Compound; Case; Functional; Remark; Result
amorphous InGaZnO_x (In/Ga/Zn molar ratio 1/2/1); "Ga atom (bonded to 4 O; 3.28 Å from the defect) at interstitial H (charge +1; as a hydroxyl; nearest metals Ga at 2.3 Å, Ga at 2.4 Å, In at 2.8 Å, Ga at 2.9 Å and In at 3.0 Å)"; LAK on r2SCAN geometries; "such values missed their lab check; a learned potential made the glass; includes a lasting rearrangement of the glass"; quadrupole coupling C_Q of ⁷¹Ga 25.2 MHz
amorphous InGaZnO_x (In/Ga/Zn molar ratio 1/4/1); "Ga atom (with a share of the trapped electrons; neighbours O at 1.90, 1.91 and 1.93 Å; nearest metal In at 2.68 Å; 3.85 Å from the defect) at interstitial H (charge -1; as a hydroxyl; nearest metals Ga at 2.5 Å, In at 2.7 Å, In at 2.8 Å, In at 3.2 Å and Ga at 3.2 Å)"; HSE06 on r2SCAN geometries; "such values missed their lab check; a learned potential made the glass; metals trap two of the electrons, and in HSE06 such forms are almost never as stable as charge +1"; "quadrupole coupling C_Q of ⁷¹Ga -21.1 MHz; field-gradient asymmetry η 0.27"
amorphous gallium zinc oxide with an atomic Ga:Zn ratio of 1:1; "Ga atom (bonded to 4 O; 3.91 Å from the defect) at interstitial H (charge -1; as H on metal; nearest metals Zn at 1.6 Å, Ga at 1.8 Å, Zn at 2.4 Å, Ga at 3.0 Å and Zn at 3.1 Å)"; r2SCAN meta-GGA; "such values missed their lab check; a learned potential made the glass; usually not the lowest form at this charge"; "quadrupole coupling C_Q of ⁷¹Ga -7.6 MHz; field-gradient asymmetry η 0.51"
amorphous InGaZnO_x (In/Ga/Zn molar ratio 2/3/1); Ga atom (bonded to 5 O at 1.85 to 2.29 Å), defect-free, quenched sample 8; LAK on r2SCAN geometries; "such values missed their lab check; a learned potential made the glass"; quadrupole coupling C_Q of ⁷¹Ga 26.1 MHz
amorphous In-Ga oxide (In:Ga = 1:1); "Ga atom (bonded to 4 O; 2.54 Å from the defect) at an O vacancy with one H 3.3 Å away (charge -1; as H on metal; the missing O was bonded to 1 In and 2 Ga; the metals nearest to the vacant site are In at 1.5 Å, Ga at 1.7 Å, Ga at 2.7 Å, Ga at 3.5 Å and In at 3.7 Å)"; LAK on r2SCAN geometries; "such values missed their lab check; a learned potential made the glass; metals trap two of the electrons, and in HSE06 such forms are almost never as stable as charge +1"; quadrupole coupling C_Q of ⁷¹Ga 22.2 MHz
amorphous In-Ga-Zn oxide (In:Ga:Zn = 3:2:1); "Ga atom (bonded to 4 O; 3.55 Å from the defect) at interstitial H (charge +1; as a hydroxyl; nearest metals Ga at 2.3 Å, Zn at 2.5 Å, Ga at 2.7 Å, In at 2.7 Å and Ga at 3.0 Å)"; HSE06 on r2SCAN geometries; "such values missed their lab check; a learned potential made the glass"; quadrupole coupling C_Q of ⁷¹Ga 21.4 MHz
amorphous In-Ga-Zn oxide (In:Ga:Zn = 2:1:3); "Ga atom (bonded to 4 O; 3.19 Å from the defect) at interstitial H (charge -1; as a hydroxyl; nearest metals Zn at 2.1 Å, Zn at 2.3 Å, Zn at 2.4 Å, In at 2.5 Å and In at 2.7 Å)"; r2SCAN meta-GGA; "such values missed their lab check; a learned potential made the glass; the structure isn't a minimum in HSE06; metals trap two of the electrons, and in HSE06 such forms are almost never as stable as charge +1; includes a lasting rearrangement of the glass"; "quadrupole coupling C_Q of ⁷¹Ga 13.2 MHz; field-gradient asymmetry η 0.39"
amorphous Ga-Zn oxide (Ga:Zn = 5:1); Ga atom (bonded to 5 O at 1.79 to 2.08 Å), defect-free, quenched sample 4; LAK on r2SCAN geometries; "such values missed their lab check; a learned potential made the glass"; quadrupole coupling C_Q of ⁷¹Ga -11.6 MHz